Computed values

Calculations on Lu3ScC2F4 (space group No. 8) with r2SCAN+D3(BJ) (remark: doubtful) yield a mean clamped-ion dielectric constant of 5.880 and an orientationally averaged refractive index in the long-wavelength limit of 2.425.

Calculations on MgSc2Co2 (space group No. 71) (1.5 GPa) with HSE06 hybrid DFT yield a calculated VBM–CBM gap of 0.00 eV.